Within one-shot HSE06 on r2SCAN+rVV10 orbitals and geometries, a vacuum-separated HfO2 (010) slab containing 8 cation planes and constructed from the nonpolar orthorhombic structure (space group Pbcn) (pristine surface, indexed using lattice parameters 4.9, 5.7 and 5.2 Å) (remark: not checked against measurements; the k-mesh can miss a band edge) is found to have an electron affinity from the bulk CBM, averaged over both surfaces of 1.96 eV.